Ba<sub>2</sub>BiNbO<sub>6</sub> (space group I4/m), neutral missing O atom (4-fold site), 40-atom supercell, referenced to the pure elements / PBEsol / formation enthalpy 4.02 eV
ZrNb<sub>4</sub>Mn<sub>5</sub> (space group P4/mmm) / r²SCAN / lowest q = 0 optical phonon frequency ν<sub>opt</sub> (minus sign if imaginary) 60.64 cm^-1
InGaAl2B2Sb6 (space group C2) / PET-OMAD-S (machine-learned potential) / Hill-averaged shear modulus G<sub>H</sub> 28.64 GPa / VRH Young's modulus 74.13 GPa / highest Γ-point phonon frequency of the simulation cell 486.9 cm^-1 / energy of mixing ΔE<sub>mix</sub> (reference states: InAlBSb<sub>3</sub> and GaAlBSb<sub>3</sub>, both in space group Imm2) 4.154 meV/atom / ν (Hill average) 0.294 / empirically predicted hardness H<sub>V</sub> 4.324 GPa
BaCu<sub>2</sub>Al, thin (10-10)-oriented layer, ca. 7 Å thick, in the ordered crystal's own setting, outermost Cu sites occupied by Au / PBEsol / average nearest-neighbor distance 2.659 Å / height difference Δz between the highest and lowest atoms 6.368 Å / nearest-neighbour distance from a substitution site to the rest of the slab 2.514 Å
In<sub>2</sub>Ga<sub>6</sub>AsP<sub>3</sub>Sb<sub>4</sub> (space group Fmm2) / HSE06 / ρ 5.170 g/cm^3 / average nearest-neighbor distance 2.529 Å / cell parameter a 8.386 Å / lattice parameter b 8.395 Å / c 23.77 Å / P–neighbour distance averaged over the 4 closest atoms 2.505 Å
Zr2BiAs (space group P63/mmc), Cd substituting for Bi, 1 in 8 / HSE06 / density of states within about 0.4 eV of the Fermi energy 0.348 states/eV per atom
SbAs<sub>3</sub>Se<sub>6</sub> (space group Pmc2<sub>1</sub>) / PET-OMat-S+D3(BJ) (machine-learned potential) / ΔH<sub>f</sub> -0.13 eV per atom
CaAg<sub>2</sub>GeSi (space group I4mm), neutral Ge on the Si site, 25-atom supercell, referenced to the pure elements / HSE06 (remark: doubtful: it includes the strain energy of another functional's geometry) / formation enthalpy -0.07 eV
Zr<sub>6</sub>GaSb<sub>2</sub> (space group P-62m) / PET-MAD-S 1.6 (machine-learned potential) / V/N 22.2 Å^3/atom
RbBa2TaO5 (space group Immm), (100) surface, 8.1 Å film / r²SCAN / valence band maximum below the vacuum level 3.53 eV
Pb<sub>5</sub>SnTe<sub>6</sub> (space group C2/m), (010) surface plane, 13.6 Å thick layer / PBEsol / conduction band minimum below the vacuum level 3.98 eV
ordered Sc<sub>0.5</sub>Al<sub>0.5</sub>N (space group P4mm) / PBE0 / calculated largest spacing between adjacent energy levels near the Fermi level 2.078 eV / calculated energy of the lowest unoccupied state relative to the highest occupied state 2.078 eV